{"compound": "2×1-reconstructed Si0.5Ge0.5(100) with one H on each dimer atom, modified by H-to-Cl replacement at 4.9 per nm²", "system": "recoil ejection of GeCl from the surface, outward-normal kick to the whole GeCl group, 2 Ge-Ge and 1 Ge-Si bonds to the surface, Ge 2.06 Å below the highest atom, 1.22 nm² cell, 0 K, one trajectory, 7.038 eV recoil", "method": "r2SCAN molecular dynamics", "m(GeCl) within the atomic spheres at t = 176.79 fs [μ_B]": 0.00, "m(GeCl) within the atomic spheres at t = 227.39 fs [μ_B]": 0.34}